First-principles data

According to r2SCAN+rVV10, the reaction O-SiMe3* + OH → O-SiMe2(CH2)* + H2O (hydrogen abstraction by a radical; following O-H* + SiMe3(NMe2) → O-SiMe3* + HNMe2; the grafted Si is bonded to one O of the surface) on alpha-cristobalite SiO$_{2}$ (101) surface, single silanol coverage 4.9 /nm² (1.63 nm² surface cell) (remark: not checked against measurements; no saddle was found) has an activation barrier (from the start of the path) of 0.00 eV and an overall barrier (largest rise from any state to a later one, desorption included) of 0.12 eV.